Simulation summary

Formula  Symmetry  Theory  Result
cubic TiHfAmSrO6  F-43m  r2SCAN+U  absorption cross section per unit volume of a small sphere in water from 400 to 700 nm 1.3 μm²/μm³; absorption cross section per unit volume of a small sphere in water from 700 to 1350 nm 6.8 μm²/μm³
tetragonal Al16Ni3Zr4  P4/mmm  r2SCAN meta-GGA  CIELAB lightness L* 77; CIE a* 0.00; CIELAB b* 0.00; C*ab 0.00
tetragonal Ba4P2O  I4mm  r2SCAN+rVV10  mh* (ab plane) 0.36 m_e; hole effective mass along c 1.5 m_e
tetragonal GaPdRhTi  I-4m2  r2SCAN meta-GGA  Pd-site Vzz -0.52 ×10²¹ V/m²; Pd-site field-gradient asymmetry parameter 0.00; Pd NQCC (absolute value) 8.27 MHz; position of the highest-frequency peak in the palladium NQR spectrum 2.48 MHz; Ga-site Vzz 0.62 ×10²¹ V/m²; Ga-site field-gradient asymmetry parameter 0.00